First-principles data

compound; case; theory; remark; P_min (q = 0), lowest principal value of the elastic dipole tensor Pij (P > 0 for expansion) [eV]; P2 (q = 0), elastic dipole tensor eigenvalue with P1 ≤ P2 ≤ P3 (positive for expansion) [eV]; maximum eigenvalue of the elastic dipole tensor Pij for q = 0 (positive = expansive) [eV]
3C-SiC; Ar interstitial defect, most stable configuration on the diffusion path; DFT (PBEsol); not checked against measurements; 11.0; 13.0; 51.7